At the r2SCAN level, orthorhombic Cd3PSb [#25] shows a mean density of states in a window of roughly ±0.2 eV centred on E_F of 0.160 states/eV per atom.

At the r2SCAN+rVV10 level, trigonal Si5C4Ge [#156] shows a mean density of states in a window of roughly ±0.2 eV centred on E_F of 0.163 states/eV per atom.

At the r2SCAN level, trigonal CuAgInSn [#156] (+3% biaxial strain in the (10-10) plane) shows a mean density of states in a window of roughly ±0.2 eV centred on E_F of 0.359 states/eV per atom and a mean Fermi speed of 9.719 10⁵ m/s.

According to revPBE, tetragonal TaNbS5 [#107] has a mean density of states in a window of roughly ±0.2 eV centred on E_F of 0.455 states/eV per atom.

At the LDA level, corundum-type Ti2O3 [R-3c] (+3% biaxial strain in the (0001) plane) (remark: doubtful) shows a mean density of states in a window of roughly ±0.2 eV centred on E_F of 0.329 states/eV per atom.

At the PBE level, tetragonal Nb4TiN5 [#139] (remark: doubtful) shows a mean density of states in a window of roughly ±0.2 eV centred on E_F of 0.459 states/eV per atom.

According to PBE, Ba2FeNbO6 [P4/mmm] (+3% biaxial strain in the (001) plane, other dimensions held) has a mean density of states in a window of roughly ±0.2 eV centred on E_F of 0.227 states/eV per atom, a near-E_F spin polarization of -57.48 %, a maximum local spin moment of 3.652 Bohr magnetons, a strain energy of 24.57 meV atom⁻¹ and a mean in-plane stress (negative in compression) of 9.120 GPa.

According to PBE, cubic LiIrAl2 [#225] has a mean density of states in a window of roughly ±0.2 eV centred on E_F of 0.392 states/eV per atom, a mean Fermi speed of 7.603 10⁵ m/s, an isotropically averaged Drude plasma energy of 7.016 eV and a direction-averaged resistivity scaling figure of merit (ρ_0λ) of 8.545 10⁻¹⁶ Ω m².

At the PBE level, orthorhombic InBPBi [#25] shows a mean density of states in a window of roughly ±0.2 eV centred on E_F of 0.481 states/eV per atom and a mean Fermi speed of 6.657 10⁵ m/s.

According to TPSS, cubic Hf3InN4 [#221] has a mean density of states in a window of roughly ±0.2 eV centred on E_F of 0.279 states/eV per atom.

According to rev-vdW-DF2, trigonal Pb2CGe [#156] has a mean density of states in a window of roughly ±0.2 eV centred on E_F of 0.452 states/eV per atom.

According to LDA, orthorhombic Hf2VCN2 [#71] (+2.4% biaxial strain in the (001) plane) (remark: doubtful) has a mean density of states in a window of roughly ±0.2 eV centred on E_F of 0.500 states/eV per atom.

According to vdW-DF-C09, monoclinic NbWN2Cl2 [#8] (+1.2% biaxial strain in the (100) plane) has a mean density of states in a window of roughly ±0.2 eV centred on E_F of 0.291 states/eV per atom, a strain energy of 5.019 meV atom⁻¹ and a mean in-plane stress (negative in compression) of 4.444 GPa.

At the PBEsol level, orthorhombic Au4SnSiSb4 [#38] (remark: doubtful) shows a mean density of states in a window of roughly ±0.2 eV centred on E_F of 0.518 states/eV per atom.

At the PBE level, trigonal Ta2W3C2N3 [#156] (+0.5% biaxial strain in the (0001) plane) shows a mean density of states in a window of roughly ±0.2 eV centred on E_F of 0.172 states/eV per atom, a strain energy of 1.310 meV atom⁻¹ and a mean in-plane stress (negative in compression) of 3.990 GPa.

According to SCAN, tetragonal Fe5Rh4Co [#83] has a mean density of states in a window of roughly ±0.2 eV centred on E_F of 0.785 states/eV per atom, a near-E_F spin polarization of -75.67 % and a maximum local spin moment of 3.373 Bohr magnetons.